RPBE run on Nb₂LiNaO₆ (R3), at 3 GPa finished: electron effective mass = 1.27 m_e
PBE+SOC run on CdCaAsI (Pmm2) finished: mean atomic volume = 39.6 A^3/atom
DFT (PBEsol) run on Al₄NiRhIr₂ (P4mm), +1.5% biaxial strain in the (001) plane finished: density of states N(E) averaged over approximately EF ± 0.2 eV = 0.350 states/eV per atom
PBE+D3(BJ) run on AgLi₇O₄ (P-43m) finished: electron effective mass = 0.54 m_e
HSE06@PBE run on NaLiCl2 (Amm2) finished: theoretical smallest direct gap = 6.405 eV
DFT-LDA run on In₃Ge₂ (R-3m) finished: mean atomic volume = 22.3 A^3/atom
r2SCAN meta-GGA run on Mo₃W₂Nb (Cmm2), -3% biaxial strain in the (010) plane finished: lattice parameter a = 3.082 Å, lattice parameter b = 4.624 Å, c = 13.11 Å, calculated density = 13.31 g/cm³, average nearest-neighbor distance ⟨dNN⟩ = 2.655 Å, minimum first-shell coordination distance d_min of Mo = 2.626 Å
PBE+U run on Mn3Al2VO8 (C2/m) finished: enthalpy of formation = -2.55 eV/atom
DFT (PBE) run on CuIrMn₂ (Pmmm) finished: largest Mn–ligand distance in the first coordination shell = 2.724 Å
DFT (PBEsol) run on In₆Se₅S, 2D form, -1.2% biaxial strain in its plane finished: ΔE vs. the undeformed cell = 2.267 meV/atom, mean normal membrane stress (tension positive) = -0.891 N/m
PET-OMat-S+D3(BJ) (machine-learned potential) run on CsRbCa2I6 (P4/mmm) finished: bulk elastic modulus = 17 GPa
PET-MAD-S 1.6 (machine-learned potential) run on CrTiNa₂O₆ (P4/mmm) finished: mean atomic volume = 10.6 A^3/atom
DFT (PBE) run on AgAuSn2 (P-3m1), on the lattice of AgCuSn2 finished: basal-plane resistivity scaling figure of merit (ρ0λ) = 9.361 10⁻¹⁶ Ω m², ρ0λ along c = 12.46 10⁻¹⁶ Ω m²
HSE06 hybrid DFT run on Ga₄PAsSb₂ (Cm), +1.6% biaxial strain in the (001) plane finished: theoretical smallest direct gap = 0.963 eV
SevenNet-0 (machine-learned potential) run on InGa3AlN5 (Imm2) finished: softest optical mode frequency at q = 0 (negative if unstable) = 98.42 cm⁻¹
PET-OMat-S (machine-learned potential) run on ordered Hf₀.₅Ti₀.₅O₂ (C2), +2% biaxial strain in the (001) plane finished: mean atomic volume = 13.2 A^3/atom